First-principles data

When the Au interstitial (Au(i)) in β-gallium(III) oxide [C2/m, no. 12] is calculated with HSE06 hybrid DFT (remark: this charge state isn't settled), the nearest-neighbour Au–O distance, charge state +3 is 1.94 Å and the nearest-neighbour Au–O distance, charge state +1 is 1.96 Å.
When the Au interstitial (Au(i)) in o-hafnia [Pca2_1, no. 29] is calculated with HSE06 hybrid DFT, the nearest-neighbour Au–O distance, charge state +4 is 1.95 Å, the nearest-neighbour Au–O distance, charge state +3 is 1.93 Å, the nearest-neighbour Au–O distance, charge state +1 is 2.09 Å and the nearest-neighbour Au–O distance, charge state -1 is 2.40 Å.
When Au incorporated on the Zr sublattice (AuZr) in ZrO2 (zirconium dioxide) [Pca2_1, no. 29] is calculated with DD-RSH-CAM, the nearest-neighbour Au–O distance, charge state +1 is 1.97 Å, the magnitude of the Au displacement from its lattice site for defect charge +1 is 0.35 Å, the nearest-neighbour Au–O distance, charge state 0 is 1.99 Å, the magnitude of the Au displacement from its lattice site for defect charge 0 is 0.29 Å, the nearest-neighbour Au–O distance, charge state -1 is 1.99 Å and the magnitude of the Au displacement from its lattice site for defect charge -1 is 0.26 Å.